DFT results

DFT-PBEsol predicts that the (100) surface of InGa2P2Sb (I-4m2) (8.2 Å film) has an E<sub>vac</sub> − E<sub>CBM</sub> of 4.09 eV. As measured, Ga2O3 (β) has an electron affinity of 4 eV (bulk). BLYP predicts that the (0001) surface of α-Ga2O3 (R-3c) (6.7 Å film) has an E<sub>vac</sub> − E<sub>CBM</sub> of 3.81 eV. DFT-r2SCAN gives a (010)-oriented slab of ZrO<sub>2</sub> (zirconium oxide) (~8 Å thick, outermost Zr replaced by Hf) an E<sub>vac</sub> − E<sub>CBM</sub> of 1.57 eV. HSE06@PBE predicts that a (110)-oriented chalcopyrite magnesium silicon nitride surface (slab thickness = 4.9 Å) has an E<sub>vac</sub> − E<sub>CBM</sub> of 2.63 eV. DFT-r2SCAN gives a (010)-oriented As1 Ga1 In1 P1 surface (Cm) (slab thickness = 10.2 Å) an E<sub>vac</sub> − E<sub>CBM</sub> of 4.13 eV. TPSS gives the (11-20) surface of GaAlO3 (R3m) (10.8 Å film) an E<sub>vac</sub> − E<sub>CBM</sub> of 4.32 eV. DFT-PBEsol predicts that a (110)-oriented chalcopyrite silver gallium telluride surface (slab thickness = 11.1 Å) has an E<sub>vac</sub> − E<sub>CBM</sub> of 3.96 eV. DFT-PBE gives the (100) surface of GeSiO4 (Cmmm) (6.1 Å film) an E<sub>vac</sub> − E<sub>CBM</sub> of 5.05 eV.